Computed values

DFT-HSE06 run on Ti2CuAl3 in P63/mmc, +1.2% shear strain between [11-20] and [0001] finished: calculated electronic band gap = 0.0 eV